{"formula": "ordered Zr0.5Ti0.5N", "sg": "C2", "case": "(010) plane strained biaxially by -3%", "xc": "GGA-PBEsol", "electronic DOS in a window of about ±0.4 eV centered on the Fermi energy [states/eV per atom]": 0.369, "strain energy [meV atom⁻¹]": 34.67, "⟨σ∥⟩ (tension positive) [GPa]": -18.45}
{"formula": "La2Ni2In", "sg": "P4/mbm", "case": "+3.6% biaxial strain in the (100) plane, other dimensions held", "xc": "GGA-PBEsol", "electronic DOS in a window of about ±0.2 eV centered on the Fermi energy [states/eV per atom]": 0.751, "strain energy [meV atom⁻¹]": 25.71, "⟨σ∥⟩ (tension positive) [GPa]": 4.922}
{"formula": "Rh3Co4Ni", "sg": "Pm", "xc": "PBEsol+DMFT", "largest lasting magnetic moment of any d shell in the paramagnetic regime [μB]": 0.927, "largest unscreened (instantaneous) d-shell local moment [μB]": 1.706, "quasi-particle mass in units of the bare band mass": 2.103}
{"formula": "Lu2Co3NiSi4", "sg": "I212121", "xc": "HSE", "remark": "doubtful: it includes the strain energy of another functional's geometry", "ΔE relative to the C222 configuration [meV atom⁻¹]": 0.853}
{"formula": "Fe3Pt2PdNi6", "sg": "Pmm2", "case": "P = 5 GPa", "xc": "r²SCAN", "electronic DOS in a window of about ±0.4 eV centered on the Fermi energy [states/eV per atom]": 0.654, "degree of spin polarisation around EF [%]": -57.20, "max. atomic spin moment ms [μB]": 3.307}
{"formula": "C30H18", "sg": "P21/c", "case": "at 4 GPa", "xc": "r2SCAN+rVV10", "calculated smallest valence-to-conduction band gap at the same k-point [eV]": 2.443}
{"formula": "Ca5Au4Mg", "sg": "P4/mmm", "case": "uniaxial strain ε = +2.4% along [001]", "xc": "SOGGA", "electronic DOS in a window of about ±0.2 eV centered on the Fermi energy [states/eV per atom]": 0.674, "strain energy [meV atom⁻¹]": 1.354, "uniaxial stress (tension positive) [GPa]": 0.681}
{"formula": "CsKTeSe", "sg": "P3m1", "case": "on the lattice of CsRbTeSe", "xc": "HSE", "mean nearest-neighbour distance [Å]": 3.130, "⟨dNN⟩ (K site, 6-fold coordination) [Å]": 3.572}
{"formula": "AgTlRuF6", "sg": "F-43m", "xc": "r²SCAN", "degree of spin polarisation around EF [%]": -100, "max. atomic spin moment ms [μB]": 1.533}
{"formula": "PtTa2Te6", "sg": "C2/m", "case": "at 2 GPa", "xc": "HSE12s", "electronic DOS in a window of about ±0.2 eV centered on the Fermi energy [states/eV per atom]": 0.326}
{"formula": "MoCu5", "sg": "Cmmm", "case": "on the lattice of MoIr5", "xc": "GGA-PBEsol", "electronic DOS in a window of about ±0.2 eV centered on the Fermi energy [states/eV per atom]": 1.111}
{"formula": "SnCd4Te5", "sg": "R3m", "xc": "GW (G₀W₀@PBEsol)", "calculated smallest valence-to-conduction band gap at the same k-point [eV]": 1.427}
{"formula": "rock-salt yttrium monophosphide", "sg": "Fm-3m", "xc": "GGA-PBEsol", "electronic DOS in a window of about ±0.2 eV centered on the Fermi energy [states/eV per atom]": 0.115, "polycrystalline shear modulus in the Voigt-Reuss-Hill approximation [GPa]": 61.70, "polycrystalline Young's modulus (Hill) [GPa]": 151.1, "elastic modulus C11 [GPa]": 220.4, "elastic modulus C12 [GPa]": 27.10, "elastic modulus C44 [GPa]": 45.33}
{"formula": "Ta6W5Nb", "sg": "Immm", "case": "-1.5% biaxial strain in the (001) plane", "xc": "HISS", "remark": "doubtful", "strain energy [meV atom⁻¹]": 6.173}
{"formula": "TaCoAl", "sg": "P-62m", "xc": "rMS-RPBEl", "electronic DOS in a window of about ±0.2 eV centered on the Fermi energy [states/eV per atom]": 0.496}
{"formula": "Sc6ZnSe2", "sg": "P-62m", "xc": "r²SCAN", "volume [Å^3/atom]": 20.3}
{"formula": "VW3Se8", "sg": "Pmm2", "case": "(010) plane strained biaxially by -1%", "xc": "r2SCAN+D3(BJ)", "electronic DOS in a window of about ±0.4 eV centered on the Fermi energy [states/eV per atom]": 0.280, "strain energy [meV atom⁻¹]": 2.974, "⟨σ∥⟩ (tension positive) [GPa]": -2.393}
{"formula": "Ba2CaMgCd2N2As2", "sg": "Cm", "xc": "PET-MAD-S 1.6 (machine-learned potential)", "polycrystalline shear modulus in the Voigt-Reuss-Hill approximation [GPa]": 32.61, "polycrystalline Young's modulus (Hill) [GPa]": 82.38, "ν_VRH": 0.263, "longitudinal sound velocity vl (polycrystalline) [km/s]": 4.258, "polycrystalline shear wave velocity [km/s]": 2.414, "Debye temperature derived from elastic moduli [K]": 285.2}
{"formula": "K2NaGeOF5", "sg": "I4mm", "case": "(110) plane strained biaxially by +0.75%", "xc": "HSE", "calculated smallest valence-to-conduction band gap at the same k-point [eV]": 5.325, "reciprocal of the direction-averaged inverse hole effective mass [mₑ]": 2.886, "strain energy [meV atom⁻¹]": 0.140, "⟨σ∥⟩ (tension positive) [GPa]": 0.574}
{"formula": "K6Fe2O5", "sg": "Cm", "xc": "HSE", "calculated band gap [eV]": 2.76}
{"formula": "CdZrN2", "sg": "I41/amd", "xc": "r²SCAN", "ρ [g/cm³]": 7.396, "mean nearest-neighbour distance [Å]": 2.235, "lattice parameter a [Å]": 4.561, "c-axis lattice parameter [Å]": 10.00, "⟨dNN⟩ (Zr site, 6-fold coordination) [Å]": 2.270}
{"formula": "cadmium selenate", "sg": "Cmcm", "xc": "HISS", "calculated band gap [eV]": 5.21}
{"formula": "TaPt2Se3Te3", "sg": "Cm", "xc": "DFT-LDA", "remark": "doubtful: it includes the strain energy of another functional's geometry", "E_f [eV/atom]": -0.35}
{"formula": "carbon dioxide", "sg": "R-3c", "case": "P = 2 GPa", "xc": "HSE06+D3", "wavenumber of the lowest-lying optical phonon at the Brillouin zone centre (negative if imaginary) [cm⁻¹]": 43.60}